Simulation summary

a shorted capacitor of tetragonal (P4mm) PbTiO3 (001) on SrO-ended SrRuO3(001) and under Pd(001) (17 cation planes thick, ending in TiO2, cubic perovskite SrRuO3 and fcc Pd strained to fit the film, abrupt single-domain model, polarized toward the top interface, planes counted from the interface that the polarization points away from) was studied in r2SCAN+rVV10 (remark: not checked against measurements), where its out-of-plane polar displacement of cations relative to anions in cation layer 7 equals 0.16 Å, its out-of-plane polar displacement of cations relative to anions in cation layer 8 equals 0.18 Å, its out-of-plane polar displacement of cations relative to anions in cation layer 9 equals 0.16 Å, its out-of-plane polar displacement of cations relative to anions in cation layer 10 equals 0.18 Å, its out-of-plane polar displacement of cations relative to anions in cation layer 11 equals 0.16 Å and its out-of-plane polar displacement of cations relative to anions in cation layer 12 equals 0.18 Å.